DFT results

interstitial H near the interface of amorphous Al2O3 on ZnO(11-20) (host a-Al2O3, depth from interface 1: 2.7 Å, bonded neighbors: 1 O at q = +1, 2 Al at q = -1) was studied in DFT (r2SCAN) (remark: one site in one model; one charge is only metastable; not converged with the cell's size; the same calculation in HSE06 missed its lab check), where its +1/0 CTL relative to the ZnO VBM equals 5.05 eV and its +1/-1 CTL relative to the ZnO VBM equals 2.73 eV.